[ωB97X-D3(BJ)] gas-phase reaction of MoBr4 with (CH3)3CNH2 to form Mo((CH3)3CNH)Br3 by proton transfer and HBr elimination: S(TS) − S(separated reactants) at 298 K and 1 bar on the triplet path = -165.5 J/(mol K), zero-point component of ΔH‡ for the S = 1 pathway vs. separated reactants = -12.7 kJ/mol
[rev-vdW-DF2] one Sc atom filling a single Ir vacancy 4.4 Å beneath the Al/Ir-terminated (110) facet of IrAl (remark: this method missed its lab check on pure metals): Sc-for-Ir substitution energy vs. solid scandium and iridium = 1.26 eV
[HSE] ordered Hf0.5Zr0.5O2 (space group Pc, monoclinic), N–F defect pair (N_O–F_O), polar orthorhombic phase, Hf and Zr in alternate (001) planes, charge -1, spin 1/2, on the O site with 1 Hf and 2 Zr at a mean 2.11 Å and the O site with 2 Hf and 2 Zr at a mean 2.19 Å, about C1 symmetry, nucleus: O with 2 Hf at 2.13 to 2.18 Å and 2 Zr at 2.14 to 2.18 Å, 2.18 Å from the atom with the most spin: oxygen-17 hyperfine interaction tensor eigenvalue closest to zero = 3.83 MHz, ¹⁷O principal hyperfine coupling constant (middle by magnitude) = 5.17 MHz, principal component of A(¹⁷O) with the largest absolute value = -15.2 MHz, core-polarisation term of the isotropic ¹⁷O HFCC = 3.70 MHz
[PBEsol ΔSCF on r²SCAN+rVV10 geometries] bare Ge(100) slab with p(2×2) dimer buckling, Ga atom (in C4H10Ga; bonded to 2 C, and to 2 Ge of the surface) of reacted GaEt3 (split into C4H10Ga (on Ge) and C2H5 (on Ge)), adsorbate coverage of 0.78 per nm² (remark: its lab check passed, but had no case like this; its calibration, in a metal, may not carry over; other products may be lower): BE(Ga 2p3/2) relative to E_vac of the surface prior to adsorption (single-line experimental calibration) = 1120.86 eV
[ωB97X-D3(BJ)] reactant complex of the gas-phase protolysis Rh(C2H4)2Cp + HBr → Rh(C2H4)2Br + CpH, multiplicity: singlet: r_H–C (bond formed during the reaction) = 2.79 angstrom, MBO(H–C) for the bond formed during the reaction = 0.00
[ωB97M-V/SMD//B3LYP-D4 with 12 explicit outer waters] aqueous [WOF3(OH)(H2O)]⁻, octahedral, doublet: total IAO charge on the outer water molecules = -0.09 e
[r²SCAN+rVV10//rev-vdW-DF2] the reaction SiH3Cl* → SiH2Cl* + H* on Si-terminated MnP-type RhSi(011) (axes b < a < c) precovered with 4.4 PF3 per nm², 1.58 nm² cell (remark: the same calculation in rev-vdW-DF2 missed its lab check on clean surfaces' barriers; an adsorbed state may be short-lived; the top lies below the separated reactants or products): activation barrier relative to the adsorbed reactant = -0.04 eV
[GGA-PBEsol] α-cristobalite SiO2(101) with 4.9 single silanols per nm², band of the bend of OH bonded to Si (mixed with the Si-O stretch of OH bonded to Si; one mode per cell) at the reacting site after the step O-H* + Hf(MeCp)2Me(OMe) → O-Hf(MeCp)2Me* + MeOH, 1.6 nm² cell (remark: not checked against measurements; the product may have lower forms): IR intensity per cell from the dynamic dipole normal to the surface = 44 km/mol
[DD-r²SCAN] monoclinic hafnium(IV) oxide, S–S defect pair (S_O–S_O), lowest-energy configuration for each charge state (remark: not checked against measurements): transition level ε(+2/0) measured from the VBM = 2.88 eV, pressure coefficient of the (+2/0) transition level relative to the valence band maximum = 0 meV/GPa, pressure coefficient of the (+2/0) transition level relative to the conduction band, as depth below the CBM = 8 meV/GPa
[harmonic transition-state theory on RPBE//rev-vdW-DF2] the reaction N2O* → NO* + N* on Mo(110) precovered with 2.9 (CH3)3CN per nm², 1.75 nm² cell (remark: an adsorbed state may be short-lived; it may split as it lands): log10(kf/s⁻¹) at 200 °C = 12.9, log10(kf/s⁻¹) at 300 °C = 12.9, log10(kf/s⁻¹) at 400 °C = 13.0
[ωB97M-V/SMD//B3LYP-D4] the aqueous cleavage of the Si-H bond of Si(OH)-H on an edge of a ten-atom cage cut from silicon and capped with H, as on a (100) face (a cluster model of silicon) by NH2O⁻, 3 further explicit waters, etchant at 1 mol/L, associative path (remark: this method missed its lab check): gas-phase ΔEel part of the activation Gibbs energy at 25 °C = 58.7 kJ/mol, continuum solvation term of the activation Gibbs energy ΔG‡ at 25 °C = 6.4 kJ/mol, ZPE correction to the activation free energy at 25 °C = -18.3 kJ/mol, thermal enthalpy term in the activation free energy at 25 °C = -1.4 kJ/mol, −TΔS‡ at 25 °C = 6.8 kJ/mol
[rev-vdW-DF2] β-Si3N4(0001) with NH2 and NH coverages of 6.0 and 6.0 nm⁻², band of the Hf-N stretch of N bonded to two C and Hf (one mode per cell) at the reacting site before the step N-Hf(NH2)(NEtMe)2* + NH3 → N-Hf(NH2)2(NEtMe)* + HNEtMe (earlier: Hf(NEtMe)4 binds at N-H and loses NEtMe as HNEtMe, then NH3 replaces the grafted group's NEtMe with NH2, releasing HNEtMe), 1.5 nm² supercell (remark: such values missed their lab check in r2SCAN+rVV10; less sure, as it couples to atoms that were held): harmonic frequency = 503 cm⁻¹
[r²SCAN] ZB indium monophosphide, Se–Be defect pair (Se_P–Be_In), charge 0, atom: Be with 3 P at 2.21 Å and 1 Se at 2.47 Å, part of the defect: ground-state Bader charge of Be = 1.57 e
[PBEsol on HSE06 geometries] hafnon (hafnium(IV) silicate), La–La defect pair (La_Hf–La_Hf), charge -1, spin 1/2, about C2h symmetry, nucleus: La with 8 O at 2.27 to 2.50 Å, part of the defect, 2.33 Å from the atom with the most spin, mean of 2 alike (remark: the isotropic part lacks core polarization): ¹³⁹La isotropic hyperfine coupling constant = -23.1 MHz, anisotropic ¹³⁹La hyperfine coupling constant b (A∥ = a + 2b) = 46.7 MHz
[r²SCAN on HSE06 geometries] theta-Al2O3 (space group C2/m), Mg on Al's site next to a vacancy of Al, charge -1, spin 3/2, on the Al site with 4 O at a mean 1.77 Å and the Al site with 6 O at a mean 1.93 Å, about Cs symmetry, nucleus: O with 3 Al at 1.92 to 1.94 Å, 1 Mg at 2.13 Å and 1 O at 2.17 Å, 3.4 Å from the atom with the most spin (remark: the ground state is unsure; in a test radical the isotropic part was over 25% off the all-electron value): isotropic part of the ¹⁷O hyperfine tensor = -20.1 MHz, ¹⁷O anisotropic HFCC A_aniso (A∥ = A_iso + 2A_aniso) = -24.0 MHz
[HSE] wurtzite aluminium nitride, W at the Al position, overall spin moment 2 μB when the defect charge is +1, 3 μB when it is 0 (remark: the spin is unsure; other motions may carry the capture; such barriers missed their lab check, and real ones can be far lower): ΔEb for e⁻ capture (Marcus), initial charge state +1 = 0.08 eV
[GGA-PBEsol] Li/Si co-doped zinc-blende GaN (4.17% Li and 8.33% Si, as fractions of cation sites), fully relaxed, single Ga42Si4Li2N48 SQS (remark: not checked against measurements): relative energy with respect to the wurtzite phase = 38.1 meV per formula unit
[r²SCAN with semicore states] amorphous In-Ga mixed oxide with a molar In-to-Ga ratio of 1:5, O atom (bonded to 1 In and 2 Ga at 1.85 to 2.08 Å), defect-free, melt-quenched sample 3 (remark: such values missed their lab check; a learned potential made the glass): ¹⁷O quadrupolar coupling constant C_Q = 5.41 MHz
[HISS] disilicon dinitride oxide (space group Cmc2_1, orthorhombic), Cr at the Si position, overall spin moment 3 μB when the defect charge is -1, 4 μB when it is -2 (remark: such values missed their lab check): PL FWHM (0 K, electron capture, initial charge -1) = 0.62 eV, emission FWHM at 0 K for hole capture in charge state -2 = 0.64 eV
[DD-r²SCAN] B1 magnesium monoxide, Ag at the Mg position, overall spin moment 1 μB when the defect charge is 0, 0 μB when it is -1 (remark: such values missed their lab check): PL FWHM (0 K, electron capture, initial charge 0) = 0.77 eV, emission FWHM at 0 K for hole capture in charge state -1 = 0.67 eV
[r²SCAN] Al3Os2 (space group I4/mmm, tetragonal), free-standing (001) nanofilm (thickness 2.12 nm), atomic layers: 15, termination: Al on Os (both faces), unrelaxed first interlayer spacing: 1.26 Å, temperature: 300 K, current direction: [110] (remark: not checked against measurements): Sharvin conductance per unit width = 14.2 G₀/nm, ballistic conductance per unit cross-sectional area = 0.518 ×10¹⁵ S/m², ratio of ballistic conductance per cross-sectional area to that of the bulk = 0.928, electrical conductivity normalized to the bulk value for the same constant relaxation time = 1.03
[HSE] indium gallium zinc oxide (space group P2/m, monoclinic), vacancy–W defect pair (Va_Zn–W_In), cation-ordered structure, In site coordinated by 6 O, average distance 2.19 Å, total magnetic moment 1 μB for q = +2 and 0 μB for q = +1: transition level ε(+2/+1) measured from the VBM = 0.39 eV, transition level ε(+2/+1) measured down from the CBM = 2.63 eV
[r²SCAN] AlAs (F-43m) with 6.25% of the As atoms replaced by S (1.4×10²¹ cm⁻³), non-SOC calculation, ordered array of neutral impurities, host at its undoped r2SCAN lattice constants (remark: not checked against measurements): computed band gap of the pristine host = 1.807 eV
[r²SCAN+rVV10 with PBEsol's Born charges and ε∞] rock-salt MgO with 1 B on Mg sites and 1 N on O sites in a 16-formula-unit supercell, lowest-energy configuration found, relaxed at zero stress, space group Cm, pseudocubic axes a ≤ b ≤ c, single domain, clamped, 0 K (remark: not checked against measurements; r2SCAN+rVV10 misses the rise in permittivity seen in real (Be,Mg)O films): dielectric constant along c between fields of ±1 MV/cm = 9.98, Pc(Ec = 1 MV/cm) − Pc(0) for a field along c = 0.80 μC cm⁻², ESD at 1 MV/cm along c = 0.40 J/cm³
[ωB97M-V/SMD//B3LYP-D4] breaking of the Ge-O bond in a cluster model of GeO2, Ge(OGeH3)2(OH)-OGeH3, by HF with H3O⁺ participation in the aqueous phase, with 3 extra water molecules treated explicitly, 1 mol L⁻¹ preassembled etchant, via an associative pathway (remark: this method missed its lab check): reactant-complex free energy at 25 °C, referenced to the free reactants = 12.9 kJ/mol, G_rel of the 1st TS (Ge–F formation with 2-fold H transfer, 25 °C, separated reactants as reference) = 29.9 kJ/mol, free energy of the adduct intermediate relative to the isolated reactants at 25 °C = -0.9 kJ/mol, Gibbs energy at 25 °C of the second transition state, where the germanium–oxygen bond breaks, referenced to infinitely separated reactants = 14.9 kJ/mol, ΔGPC relative to isolated reactants (T = 25 °C) = 5.8 kJ/mol
[RPBE//rev-vdW-DF2] reaction Ni(Me-amd)2* → Ni(Me-amd)* + Me-amd* on Al/Ni-terminated NiAl(110) precovered with 11.0 H per nm², 1.64 nm² cell, Me-amd: N,N'-dimethylacetamidinate (remark: the barrier may be far too high, as the path may not begin at the reactant's lowest pose): activation barrier relative to the adsorbed reactant = 1.14 eV, transition-state level on the energy profile, with the gas-phase reactant as zero = 0.55 eV
[r²SCAN with semicore states] amorphous In-Ga-Zn oxide (In:Ga:Zn = 3:1:1), O atom (bonded to 4 In at 2.07 to 2.28 Å), defect-free, quenched sample 8 (remark: such values missed their lab check; a learned potential made the glass): ¹⁷O quadrupolar coupling constant C_Q = -2.85 MHz
[r²SCAN] amorphous In-Ga-Zn oxide (In:Ga:Zn = 5:1:6), In atom (bonded to 5 O; 3.78 Å from the defect) at an O vacancy holding one H (charge -1; as H on metal; the missing O was bonded to 4 Zn; nearest metals Zn at 1.8 Å, Zn at 1.9 Å, Zn at 2.1 Å, Zn at 2.1 Å and Ga at 3.5 Å) (remark: such values missed their lab check, which had only other elements; a learned potential made the glass; it may ionize in a larger cell; metals trap two of the electrons, and in HSE06 such forms are almost never as stable as charge +1): ¹¹⁵In quadrupolar coupling constant C_Q = -239 MHz, quadrupolar asymmetry parameter ηQ = 0.56
[LAK on r²SCAN geometries] amorphous In-Ga mixed oxide with a molar In-to-Ga ratio of 1:2, H atom (of a hydroxyl; nearest O at 0.976 and 2.17 Å; its O has Ga at 1.87 Å (which has 4 O), Ga at 1.96 Å (6 O)) at interstitial H (charge +1; as a hydroxyl; nearest metals Ga at 2.4 Å, Ga at 2.5 Å, In at 3.0 Å, Ga at 3.2 Å and Ga at 3.3 Å) (remark: such values missed their lab check, which had only other elements; a learned potential made the glass; includes a lasting rearrangement of the glass): C_Q (e²qQ/h) of ²H = 0.264 MHz, quadrupolar asymmetry parameter ηQ = 0.06
[binary-encounter-Bethe (BEB) theory on G0W0 levels//ωB97X-D3(BJ)] gaseous IrCp(N2), name: (cyclopentadienyl)(dinitrogen)iridium (remark: not checked against measurements): total electron ionization cross section at 8 eV = 0.359 Å², total electron ionization cross section at 10 eV = 1.67 Å², total electron ionization cross section at 12 eV = 3.36 Å², total electron ionization cross section at 15 eV = 5.95 Å², total electron ionization cross section at 20 eV = 10.6 Å², total electron ionization cross section at 30 eV = 17.2 Å²
[rev-vdW-DF2] F absorbed interstitially just under the Si-terminated ZrSi2(021) surface, axes c < a < b, the most weakly bound atom of an adsorbed layer of 9.8 F atoms/nm² (6 per cell), with the others left on the surface, most stable site 2.58 to 5.16 Å deep: frozen-host frequency of the lowest-lying of the three vibrational modes of the fluorine atom = 184 cm⁻¹, frequency ν of the second stiffest of the three localized F modes with the host held fixed = 281 cm⁻¹, highest of the three F normal-mode frequencies in a rigid host = 491 cm⁻¹
[HSE] interstitial H near the interface of SiO2 on relaxed Si0.75Ge0.25(001), 0.2 Å into the Si0.75Ge0.25 from interface 1, bonded to 2 Si at charge +1, bonded to 1 Si at charge -1 (remark: one site in one model): net magnetic moment (spin only) in charge state 0 = 1 Bohr magnetons, distance from the H atom to its nearest bonded neighbor, Si, in the 0 charge state = 1.487 angstrom, intrinsic atomic orbital (IAO) partial charge of H in charge state 0 = -0.18 e, largest Hirshfeld atomic magnetic moment, on Si, in charge state 0 = 0.44 Bohr magnetons